Computed values

When Ge substituting for Sb (site 2 of 2) in In3AlAs2Sb2 in P3m1 (1 in 8) is calculated with PET-MAD-S 1.6+D3(BJ) (machine-learned potential), the substitution energy is 0.55 eV. We ran HSE on a Cd<sub>In</sub> center (site 5 of 7) in In<sub>7</sub>P<sub>6</sub>Sb in Cm (1 in every 21 substituted) and found that its substitution energy is 0.31 eV. We ran LDA on a Sc<sub>Sn</sub> center in ilmenite-type calcium stannate (1 in every 8 substituted) and found that its net spin moment of the cell is 0.998 μB and its largest spin moment on one atom is 0.116 μB. When a neutral v<sub>O</sub> center (next to 3 Ca and 3 V) in Ca<sub>2</sub>VO<sub>3</sub> in C2/m (48-atom cell, chemical potentials of the pure elements) is calculated with optB88-vdW (remark: doubtful: it includes the strain energy of another functional's geometry), the formation energy is 6.41 eV. We ran r²SCAN on C substituting for B (site 2 of 2) in Co5NiB2 in Pmn21 (1 in 8) and found that its density of states within about 0.4 eV of the Fermi level is 0.784 states/eV per atom, its spin polarisation near the Fermi level is -61.34 %, its net spin moment of the cell is 30.04 μB and its largest spin moment on one atom is 1.607 μB. When Sr2H3NO6 in P-62m is calculated with HSE, the computed widest gap near the Fermi level is 4.969 eV and the computed gap between filled and empty levels is 4.969 eV. We ran r²SCAN on the (110) face of Sr<sub>2</sub>OTe in Cmcm (12.2 Å thick) and found that its ionization energy is 4.52 eV. When a neutral Cd<sub>Al</sub> center in sodalite-type Cd<sub>4</sub>Al<sub>6</sub>O<sub>12</sub>S (46-atom cell, chemical potentials of the pure elements) is calculated with LDA (remark: doubtful: it includes the strain energy of another functional's geometry), the formation energy is 8.18 eV. We ran HSE on a Rh<sub>Pd</sub> center in Cu3Au-type Pd<sub>3</sub>Sn (1 in every 24 substituted) (remark: doubtful: it includes the strain energy of another functional's geometry) and found that its substitution energy is 0.72 eV. We ran r2SCAN+D3(BJ) on a Te<sub>Cl</sub> center (site 2 of 3) in TiN<sub>3</sub>Cl<sub>3</sub> in P-1 (1 in every 12 substituted) and found that its substitution energy is 3.05 eV. When a sheet of VPt<sub>3</sub>S<sub>3</sub>Se<sub>5</sub> in Cm (1 layer thick) is calculated with r2SCAN+D3(BJ), the cleavage energy is 0.42 J/m2. When the (100) surface of Ru2CuAl3 in P4/nmm (10.6 Å film) is calculated with r²SCAN, the work function is 4.88 eV. We ran SCAN on Ga3AlIn2Sb3As3 in P1 (remark: doubtful: it includes the strain energy of another functional's geometry) and found that its formation energy is -0.24 eV/atom. When a Ga<sub>Si</sub> center in Ta<sub>2</sub>Ni<sub>2</sub>GeSi in Pmc2<sub>1</sub> (1 in every 4 substituted) is calculated with HSE, the density of states within about 0.4 eV of the Fermi level is 0.404 states/eV per atom. When a P<sub>Si</sub> center in LiScNiSi in F-43m (1 in every 8 substituted) is calculated with HLE17, the computed widest gap near the Fermi level is 0.632 eV and the computed gap between filled and empty levels is 0.000 eV. We ran GGA-PBEsol on the (110) face of PdPt<sub>3</sub>Ge<sub>2</sub> in Pmc2<sub>1</sub> (9.9 Å thick) and found that its surface energy is 1.42 J/m2.